At the DFT-r2SCAN level, an O atom (bonded to 4 In; 3.09 Å from the defect) at an O vacancy holding one H (charge -1; as H on metal; the missing O was bonded to 2 In and 1 Ga; nearest metals Ga at 2.0 Å, In at 2.6 Å, In at 2.9 Å, Ga at 2.9 Å and Zn at 3.3 Å) in low-density amorphous InGaZnO4 (5.53 g/cm³) (remark: such values missed their lab check; a learned potential made the glass; metals trap two of the electrons, and in HSE06 such forms are almost never as stable as charge +1) shows a C_Q(¹⁷O) of -2.20 MHz and a quadrupolar asymmetry parameter η_Q of 0.81.

According to LAK on r2SCAN geometries, an O atom (bonded to 2 In and 1 Ga; to 2 In, 1 Ga and 1 Zn without the defect; 3.11 Å from the defect) at an O vacancy holding one H (charge -1; as H on metal; the missing O was bonded to 2 Ga and 1 Zn; nearest metals Ga at 1.7 Å, Ga at 1.9 Å, Zn at 2.4 Å, Ga at 2.6 Å and Ga at 3.7 Å) in amorphous In-Ga-Zn oxide (In:Ga:Zn = 2:1:1) (remark: such values missed their lab check; a learned potential made the glass; the structure isn't a minimum in HSE06; metals trap two of the electrons, and in HSE06 such forms are almost never as stable as charge +1) has a C_Q(¹⁷O) of 5.12 MHz.

At the DFT-r2SCAN level, an O atom (bonded to 1 In and 3 Zn at 1.93 to 2.14 Å) in amorphous indium gallium zinc oxide with an atomic ratio of In:Ga:Zn = 4:2:3 (quenched structure 6, no defects) (remark: such values missed their lab check; a learned potential made the glass) shows a C_Q(¹⁷O) of -1.74 MHz and a quadrupolar asymmetry parameter η_Q of 0.66.

According to LAK on r2SCAN geometries, an O atom (bonded to 1 Ga and 3 Zn; to 1 Ga and 2 Zn without the defect; 3.22 Å from the defect) at an O vacancy holding two H (charge +2; as one H on metal and a hydroxyl; the missing O was bonded to 2 Ga and 2 Zn; nearest metals Ga at 1.8 Å, Zn at 2.6 Å, Zn at 2.9 Å, Ga at 3.0 Å and Zn at 3.1 Å) in amorphous gallium zinc oxide with an atomic Ga:Zn ratio of 1:1 (remark: such values missed their lab check; a learned potential made the glass; the sign means little, as η is near 1) has a C_Q(¹⁷O) of -2.70 MHz.

At the DFT-r2SCAN level, an O atom (bonded to 2 Ga and 2 Zn; 2.75 Å from the defect) at an O vacancy (charge +2; the missing O was bonded to 1 In and 2 Ga; nearest metals Ga at 2.3 Å, In at 2.3 Å, Ga at 2.8 Å, Ga at 3.2 Å and Ga at 3.2 Å) in amorphous indium gallium zinc oxide with an atomic ratio of In:Ga:Zn = 1:3:2 (remark: such values missed their lab check; a learned potential made the glass) shows a C_Q(¹⁷O) of -2.46 MHz and a quadrupolar asymmetry parameter η_Q of 0.57.

According to LAK on r2SCAN geometries, an O atom (bonded to 4 Zn; 2.64 Å from the defect) at an O vacancy (charge +2; the missing O was bonded to 4 Zn; nearest metals Zn at 2.1 Å, Zn at 2.3 Å, Zn at 2.3 Å, Zn at 2.4 Å and Zn at 2.9 Å) in amorphous gallium zinc oxide with an atomic Ga:Zn ratio of 1:5 (remark: such values missed their lab check; a learned potential made the glass) has a C_Q(¹⁷O) of 3.04 MHz.

At the LAK on r2SCAN geometries level, an O atom (bonded to 1 Ga and 3 Zn at 1.84 to 2.16 Å) in amorphous indium gallium zinc oxide with an atomic ratio of In:Ga:Zn = 3:1:2 (quenched structure 4, no defects) (remark: such values missed their lab check; a learned potential made the glass) shows a C_Q(¹⁷O) of -3.50 MHz.

According to DFT-r2SCAN, an O atom (bonded to 3 In at 2.03 to 2.13 Å) in amorphous In-Ga-Zn oxide (In:Ga:Zn = 4:1:1) (defect-free, quenched sample 1) (remark: such values missed their lab check; a learned potential made the glass) has a C_Q(¹⁷O) of 4.47 MHz and a quadrupolar asymmetry parameter η_Q of 0.55.

At the DFT-r2SCAN level, an O atom (bonded to 3 In; 3.64 Å from the defect) at an O vacancy holding one H (charge +1; as H on metal; the missing O was bonded to 4 In; nearest metals In at 2.0 Å, In at 2.2 Å, In at 2.8 Å, In at 3.0 Å and In at 3.6 Å) in amorphous indium zinc oxide with an atomic In:Zn ratio of 5:1 (remark: such values missed their lab check; a learned potential made the glass) shows a C_Q(¹⁷O) of 3.59 MHz and a quadrupolar asymmetry parameter η_Q of 0.06.

At the HSE06 on r2SCAN geometries level, an O atom (bonded to 4 In; to 3 In without the defect; 3.32 Å from the defect) at interstitial H (charge +1; as a hydroxyl; nearest metals In at 2.5 Å, In at 2.6 Å, In at 2.7 Å, In at 2.7 Å and In at 2.7 Å) in glassy In2O3 (remark: such values missed their lab check; a learned potential made the glass; the sign means little, as η is near 1) shows a C_Q(¹⁷O) of 3.51 MHz.

At the DFT-r2SCAN level, an O atom (bonded to 1 In and 3 Zn; 3.92 Å from the defect) at an O vacancy holding two H (charge +2; as one H on metal and a hydroxyl; the missing O was bonded to 4 Zn; nearest metals Zn at 2.0 Å, Zn at 2.3 Å, Zn at 2.3 Å, Zn at 2.3 Å and Zn at 3.5 Å) in amorphous indium gallium zinc oxide with an atomic ratio of In:Ga:Zn = 1:1:4 (remark: such values missed their lab check; a learned potential made the glass; the sign means little, as η is near 1) shows a C_Q(¹⁷O) of -3.29 MHz and a quadrupolar asymmetry parameter η_Q of 0.95.

According to DFT-r2SCAN, an O atom (bonded to 3 In and 1 Ga; 3.20 Å from the defect) at interstitial H (charge -1; as a hydroxyl; nearest metals Zn at 2.5 Å, Ga at 2.5 Å, Zn at 2.5 Å, In at 2.6 Å and In at 2.8 Å) in amorphous indium gallium zinc oxide with an atomic ratio of In:Ga:Zn = 3:1:1 (remark: such values missed their lab check; a learned potential made the glass; it may ionize in a larger cell; metals trap two of the electrons, and in HSE06 such forms are almost never as stable as charge +1; includes a lasting rearrangement of the glass) has a C_Q(¹⁷O) of -2.56 MHz and a quadrupolar asymmetry parameter η_Q of 0.88.

According to r2SCAN with semicore states, an O atom (bonded to 3 Zn at 1.93 to 1.97 Å) in amorphous indium gallium zinc oxide with an atomic ratio of In:Ga:Zn = 2:1:2 (quenched structure 4, no defects) (remark: such values missed their lab check; a learned potential made the glass) has a C_Q(¹⁷O) of 3.78 MHz.

At the HSE06 on r2SCAN geometries level, an O atom (of a hydroxyl; neighbours Zn at 2.10 Å (which has 5 O), In at 2.23 Å (5 O), Ga at 2.30 Å (4 O); H at 0.970 Å; 0.97 Å from the defect) at interstitial H (charge -1; as a hydroxyl; nearest metals Zn at 2.5 Å, Ga at 2.5 Å, In at 2.7 Å, Ga at 2.8 Å and Ga at 2.8 Å) in amorphous indium gallium zinc oxide with an atomic ratio of In:Ga:Zn = 2:2:1 (remark: such values missed their lab check; a learned potential made the glass; metals trap two of the electrons, and in HSE06 such forms are almost never as stable as charge +1) shows a C_Q(¹⁷O) of -5.31 MHz and a quadrupolar asymmetry parameter η_Q of 0.78.

At the HSE06 on r2SCAN geometries level, an O atom (bonded to 4 In; 3.05 Å from the defect) at an O vacancy (charge +2; the missing O was bonded to 2 In and 2 Zn; nearest metals Zn at 2.1 Å, In at 2.3 Å, In at 2.5 Å, Zn at 3.0 Å and Zn at 3.1 Å) in amorphous In-Zn oxide (In:Zn = 1:1) (remark: such values missed their lab check; a learned potential made the glass) shows a C_Q(¹⁷O) of -2.01 MHz.

At the DFT-r2SCAN level, an O atom (bonded to 1 In and 3 Zn; 3.83 Å from the defect) at interstitial H (charge -1; as a hydroxyl; nearest metals Zn at 2.2 Å, Zn at 2.4 Å, Zn at 2.4 Å, Zn at 2.4 Å and Zn at 2.4 Å) in amorphous indium zinc oxide with an atomic In:Zn ratio of 1:3 (remark: such values missed their lab check; a learned potential made the glass; it may ionize in a larger cell; metals trap two of the electrons, and in HSE06 such forms are almost never as stable as charge +1) shows a C_Q(¹⁷O) of -1.66 MHz and a quadrupolar asymmetry parameter η_Q of 0.73.